DFT results

B2BiGaO6 (C2) was studied in r2SCAN, where its ε_∞ (r2SCAN) equals 3.45.